DFT results

| compound | space group | theory | result |
|---|---|---|---|
| C14H14CdN2O5 | P-1, triclinic | r2SCAN+rVV10 | electrons per atom (filled shells, C 2p) 2.7; band centre from the valence band top (filled shells, C 2p) -4.51 eV; electrons per atom (filled shells, O 2p) 4.8; band centre from the valence band top (filled shells, O 2p) -2.78 eV |
| ZrGa2Al3 | C2/c, monoclinic | r2SCAN | electrons per atom (filled shells, Zr 4d) 3.4; band centre from the Fermi level (filled shells, Zr 4d) -2.35 eV; electrons per atom (filled shells, Ga 4s) 1.0; band centre from the Fermi level (filled shells, Ga 4s) -6.72 eV; electrons per atom (filled shells, Ga 4p) 2.2; band centre from the Fermi level (filled shells, Ga 4p) -3.89 eV |
| La4Y5 | I4/mmm | r2SCAN | electrons per atom (filled shells, La 5d) 2.5; band centre from the Fermi level (filled shells, La 5d) -0.95 eV; electrons per atom (filled shells, La 4f) 0.1; band centre from the Fermi level (filled shells, La 4f) -0.57 eV; electrons per atom (filled shells, Y 4d) 1.9; band centre from the Fermi level (filled shells, Y 4d) -0.86 eV |
| CoFeSb4O12 | Cmmm, orthorhombic | r2SCAN+U | electrons per atom (filled shells, Sb 5p) 1.1; band centre from the valence band top (filled shells, Sb 5p) -6.73 eV; electrons per atom (filled shells, O 2p) 5.1; band centre from the valence band top (filled shells, O 2p) -4.53 eV |
| KEuMo2O8 | P-1, triclinic | r2SCAN | electrons per atom (filled shells, Mo 4d) 3.4; band centre from the valence band top (filled shells, Mo 4d) -3.73 eV; electrons per atom (filled shells, O 2p) 4.7; band centre from the valence band top (filled shells, O 2p) -2.04 eV |
| Yb3TaO6 | C2/m | r2SCAN | electrons per atom (filled shells, O 2p) 4.9; band centre from the Fermi level (filled shells, O 2p) -5.52 eV |
| FePd8Ga2 | C2/m, monoclinic | r2SCAN | electrons per atom (filled shells, Fe 3d) 6.3; band centre from the Fermi level (filled shells, Fe 3d) -3.93 eV; electrons per atom (filled shells, Pd 4d) 9.3; band centre from the Fermi level (filled shells, Pd 4d) -2.86 eV; electrons per atom (filled shells, Ga 4s) 1.1; band centre from the Fermi level (filled shells, Ga 4s) -7.17 eV |
| La3Y2Ge3 | P6_3/mcm, hexagonal | r2SCAN | electrons per atom (filled shells, La 5d) 2.1; band centre from the Fermi level (filled shells, La 5d) -1.70 eV; electrons per atom (filled shells, La 4f) 0.1; band centre from the Fermi level (filled shells, La 4f) -1.40 eV; electrons per atom (filled shells, Y 4d) 1.9; band centre from the Fermi level (filled shells, Y 4d) -1.82 eV |
| Ba4PtGa3 | Pmm2, orthorhombic | r2SCAN | electrons per atom (filled shells, Ga 4p) 2.8; band centre from the Fermi level (filled shells, Ga 4p) -1.75 eV |
| Sr2PdPt3Ga4 | P-4m2, tetragonal | r2SCAN | electrons per atom (filled shells, Pd 4d) 9.4; band centre from the Fermi level (filled shells, Pd 4d) -3.36 eV; electrons per atom (filled shells, Pt 5d) 9.1; band centre from the Fermi level (filled shells, Pt 5d) -3.54 eV; electrons per atom (filled shells, Ga 4s) 1.3; band centre from the Fermi level (filled shells, Ga 4s) -6.66 eV |
| InNbF6 | Fm-3m, cubic | r2SCAN | electrons per atom (filled shells, F 2p) 5.5; band centre from the valence band top (filled shells, F 2p) -4.15 eV |
| Hf2ZrCo4As4 | Pm, monoclinic | r2SCAN | electrons per atom (filled shells, As 4s) 1.5; band centre from the Fermi level (filled shells, As 4s) -12.28 eV; electrons per atom (filled shells, As 4p) 3.8; band centre from the Fermi level (filled shells, As 4p) -4.51 eV |
| Ho2Fe2Si2C | C2/m | r2SCAN | electrons per atom (filled shells, Ho 5d) 2.2; electrons per atom (filled shells, Fe 3d) 6.9; band centre from the Fermi level (filled shells, Fe 3d) -2.37 eV; electrons per atom (filled shells, Si 3p) 3.0; band centre from the Fermi level (filled shells, Si 3p) -3.21 eV; electrons per atom (filled shells, C 2p) 3.2 |
| Ca6Rh2Pt | Immm, orthorhombic | r2SCAN | electrons per atom (filled shells, Rh 4d) 9.0; band centre from the Fermi level (filled shells, Rh 4d) -1.87 eV; electrons per atom (filled shells, Pt 5d) 9.5; band centre from the Fermi level (filled shells, Pt 5d) -2.65 eV |
| ZnSnAsP | Cc, monoclinic | r2SCAN | electrons per atom (filled shells, Zn 3d) 10; band centre from the valence band top (filled shells, Zn 3d) -6.97 eV; electrons per atom (filled shells, Sn 5s) 1.3; band centre from the valence band top (filled shells, Sn 5s) -8.27 eV; electrons per atom (filled shells, Sn 5p) 2.2; electrons per atom (filled shells, As 4s) 1.7 |
| Sc6IrCu5 | Cmmm, orthorhombic | r2SCAN | electrons per atom (filled shells, Sc 3d) 1.9; band centre from the Fermi level (filled shells, Sc 3d) -2.07 eV; electrons per atom (filled shells, Ir 5d) 8.1; band centre from the Fermi level (filled shells, Ir 5d) -2.98 eV; electrons per atom (filled shells, Cu 3d) 9.7; band centre from the Fermi level (filled shells, Cu 3d) -3.32 eV |
| K3Ac2BiSe6 | C2/m, monoclinic | r2SCAN+rVV10 | electrons per atom (filled shells, Ac 5f) 0.5; band centre from the valence band top (filled shells, Ac 5f) -1.91 eV; electrons per atom (filled shells, Se 4p) 4.8; band centre from the valence band top (filled shells, Se 4p) -0.97 eV |
| Mg5Pt10Si16 | F-43m, cubic | r2SCAN | electrons per atom (filled shells, Pt 5d) 9.0; band centre from the Fermi level (filled shells, Pt 5d) -5.13 eV; electrons per atom (filled shells, Si 3p) 2.9; band centre from the Fermi level (filled shells, Si 3p) -5.40 eV |
| LaCrTiO6 | P-31c, trigonal | r2SCAN+U | electrons per atom (filled shells, Ti 3d) 1.9; band centre from the valence band top (filled shells, Ti 3d) -3.60 eV; electrons per atom (filled shells, O 2p) 4.8; band centre from the valence band top (filled shells, O 2p) -2.73 eV |
| ordered Mg1.5Zn3.5Ag | R-3m, rhombohedral | r2SCAN | electrons per atom (filled shells, Ag 4d) 9.9; band centre from the Fermi level (filled shells, Ag 4d) -5.49 eV; electrons per atom (filled shells, Zn 3d) 10; band centre from the Fermi level (filled shells, Zn 3d) -7.92 eV |
| Ba4RhCuZn2 | P-6m2 | r2SCAN+rVV10 | electrons per atom (filled shells, Ba 5p) 6.0; band centre from the Fermi level (filled shells, Ba 5p) -14.27 eV; electrons per atom (filled shells, Rh 4d) 9.0; band centre from the Fermi level (filled shells, Rh 4d) -1.94 eV; electrons per atom (filled shells, Cu 3d) 9.9; band centre from the Fermi level (filled shells, Cu 3d) -3.10 eV |
| Cs3P7 | P4_1, tetragonal | r2SCAN+rVV10 | electrons per atom (filled shells, Cs 5p) 6.0; band centre from the valence band top (filled shells, Cs 5p) -8.45 eV; electrons per atom (filled shells, P 3p) 3.6; band centre from the valence band top (filled shells, P 3p) -2.66 eV |
| C5H8O7P2S2 | C2/c, monoclinic | r2SCAN+rVV10 | electrons per atom (filled shells, C 2p) 2.7; band centre from the valence band top (filled shells, C 2p) -5.63 eV; electrons per atom (filled shells, H 1s) 0.5; band centre from the valence band top (filled shells, H 1s) -7.18 eV; electrons per atom (filled shells, P 3p) 1.3; band centre from the valence band top (filled shells, P 3p) -7.05 eV |
| Y3In4 | Immm, orthorhombic | r2SCAN | electrons per atom (filled shells, Y 4d) 2.1; band centre from the Fermi level (filled shells, Y 4d) -1.69 eV; electrons per atom (filled shells, In 5s) 1.1; band centre from the Fermi level (filled shells, In 5s) -6.12 eV; electrons per atom (filled shells, In 5p) 2.2; band centre from the Fermi level (filled shells, In 5p) -2.60 eV |
| Sr2FeTeO6 | P-1, triclinic | r2SCAN+U | electrons per atom (filled shells, O 2p) 5.2; band centre from the valence band top (filled shells, O 2p) -3.82 eV |
| Fe2(TeO3)3 | Pnma, orthorhombic | r2SCAN+U | electrons per atom (filled shells, O 2p) 5.1; band centre from the valence band top (filled shells, O 2p) -3.07 eV |
| Y3RuZn | Fmmm, orthorhombic | r2SCAN | electrons per atom (filled shells, Y 4d) 2.1; band centre from the Fermi level (filled shells, Y 4d) -1.68 eV; electrons per atom (filled shells, Ru 4d) 7.5; band centre from the Fermi level (filled shells, Ru 4d) -2.01 eV; electrons per atom (filled shells, Zn 3d) 9.9; band centre from the Fermi level (filled shells, Zn 3d) -7.12 eV |
| MnAu7In2Sb2 | I4/mmm, tetragonal | r2SCAN | electrons per atom (filled shells, Mn 3d) 5.4; band centre from the Fermi level (filled shells, Mn 3d) -3.75 eV; electrons per atom (filled shells, Au 5d) 9.7; band centre from the Fermi level (filled shells, Au 5d) -4.96 eV; electrons per atom (filled shells, In 5s) 1.5; band centre from the Fermi level (filled shells, In 5s) -5.22 eV |
| TaPd2Au2 | C2/m, monoclinic | r2SCAN | electrons per atom (filled shells, Ta 5d) 3.9; band centre from the Fermi level (filled shells, Ta 5d) -3.06 eV; electrons per atom (filled shells, Pd 4d) 9.3; band centre from the Fermi level (filled shells, Pd 4d) -3.15 eV; electrons per atom (filled shells, Au 5d) 9.6; band centre from the Fermi level (filled shells, Au 5d) -5.06 eV |
| CaIn5Ga | P4/mmm, tetragonal | r2SCAN | electrons per atom (filled shells, Ga 4p) 2.2; band centre from the Fermi level (filled shells, Ga 4p) -4.14 eV |
| ScNi9Sn2 | P4/mmm | r2SCAN | electrons per atom (filled shells, Sc 3d) 2.1; band centre from the Fermi level (filled shells, Sc 3d) -2.51 eV; electrons per atom (filled shells, Ni 3d) 8.9; band centre from the Fermi level (filled shells, Ni 3d) -1.81 eV; electrons per atom (filled shells, Sn 5s) 1.5; band centre from the Fermi level (filled shells, Sn 5s) -8.58 eV |
| SrNi2In3 | Cmcm, orthorhombic | r2SCAN | electrons per atom (filled shells, Ni 3d) 8.9; band centre from the Fermi level (filled shells, Ni 3d) -1.64 eV; electrons per atom (filled shells, In 5s) 1.2; band centre from the Fermi level (filled shells, In 5s) -5.99 eV; electrons per atom (filled shells, In 5p) 2.5; band centre from the Fermi level (filled shells, In 5p) -2.93 eV |